First-principles data

Crystal & Symmetry & Functional & Bandgap (r2SCAN, SOC not included) [eV] \\
\hline
KAl$_{2}$VO$_{6}$ & C2/c, No. 15 & r2SCAN meta-GGA & 3.37 \\
K$_{4}$Au$_{6}$S$_{5}$ & P$\bar{6}$2c, No. 190 & r2SCAN meta-GGA & 1.76 \\
C$_{12}$H$_{14}$N$_{2}$O & P2$_{1}$, No. 4 & r2SCAN meta-GGA & 4.36 \\
Sr$_{2}$NH & Fd$\bar{3}$m, No. 227 & r2SCAN meta-GGA & 1.92 \\
KPb$_{2}$ScCl$_{8}$ & P2/m, No. 10 & r2SCAN meta-GGA & 3.38 \\
Cs$_{8}$H$_{3}$Br$_{4}$Cl & R$\bar{3}$m, No. 166 & r2SCAN meta-GGA & 3.61 \\
C4H5CdN3O6 & P21/c & r2SCAN meta-GGA & 3.94 \\
C$_{19}$H$_{12}$ClF$_{3}$O$_{3}$ & P$\bar{1}$, No. 2 & r2SCAN meta-GGA & 2.21 \\
C13H13N3O4 & Pc & r2SCAN meta-GGA & 1.94 \\
Ba(NH3)2Se2 & P-1 & r2SCAN meta-GGA & 1.76 \\
Ba$_{3}$TiNb$_{4}$O$_{15}$ & Pc, No. 7 & r2SCAN meta-GGA & 2.75 \\
TlIn2GaCl6 & R3 & r2SCAN meta-GGA & 2.49 \\
Sc2TeO6 & P321 & r2SCAN meta-GGA & 3.72 \\
Li$_{4}$Ga$_{3}$Si$_{3}$O$_{12}$Br & P$\bar{4}$3n, No. 218 & r2SCAN meta-GGA & 4.76 \\
Zn$_{4}$V$_{2}$O$_{9}$ & P2$_{1}$, No. 4 & r2SCAN meta-GGA & 2.72 \\
C$_{10}$H$_{10}$N$_{4}$O & Cc, No. 9 & r2SCAN meta-GGA & 2.07 \\